DFT results

With PBEsol, we obtain for the band of the Si-O stretch of O bonded to Hf and Si (the lower in wavenumber of 2 such; one mode per cell) at the reacting site after the step O-H* + O-Hf(NEtMe)3* → (O)2Hf(NEtMe)2* + HNEtMe (earlier: Hf(NEtMe)4 binds at O-H and loses NEtMe as HNEtMe) on a-SiO₂ surface at a coverage of 4.1 OH/nm² (cell covering 1.5 square nanometres) (remark: not checked against measurements; one small patch, and a learned potential made the glass; the product may have lower forms; rough, from few k-points) a sum of the two in-plane components of the infrared intensity per cell of 700 km/mol.

With PBEsol, we obtain for the band of the Si-H stretch of SiH bonded to three Si (one mode per cell) at the reacting site after the step SiH4(g) → SiH3* + H* (at two neighbouring top atoms (bare Si and bare Si)) on otherwise H-saturated Si(111) surface (cell covering 1.2 square nanometres) (remark: not checked against measurements; the product may have lower forms) an infrared intensity per cell for polarization perpendicular to the surface of 8.5 km/mol.

With rev-vdW-DF2, we obtain for the band of the N-H stretch of weakly hydrogen-bonded NH2 bonded to Si (one mode per cell) at the reacting site after the step N-HfCl3* + NH3 → N-HfCl2(NH2)* + HCl (earlier: HfCl4 binds at N-H and loses Cl as HCl) on β-Si₃N₄(0001) surface terminated with 6.0 NH₂ and 6.0 NH per nm² (cell covering 1.5 square nanometres) (remark: not checked against measurements; the product may have lower forms) an infrared intensity per cell for polarization perpendicular to the surface of 10 km/mol.

With r2SCAN+rVV10, we obtain for the band of the antisymmetric deformation of CH3 bonded to Si (mixed with the antisymmetric deformation of CH3 bonded to N; 4 modes per cell) at the reacting site after the step O-H* + SiMe2(NMe2)2 → O-SiMe2(NMe2)* + HNMe2 on surface-hydroxylated α-Al₂O₃(0001) with bridge-bonded OH at an areal density of 15.3 nm⁻² (cell covering 1.4 square nanometres) (remark: not checked against measurements; the product may have lower forms) an infrared intensity per cell for polarization perpendicular to the surface of 0.2 km/mol.

Calculations on the band of the Ge-Si stretch of SiH2 bonded to C and Ge (one mode per cell) at the reacting site after the step SiH3CH3(g) → SiH2CH3* + H* (at two bonded surface atoms (bare Ge and bare Ge)) on otherwise H-covered Ge(110) (1.4 nm² cell) with rev-vdW-DF2 (remark: not checked against measurements; the product may have lower forms) yield an infrared intensity per cell for polarization perpendicular to the surface of 0.0 km/mol.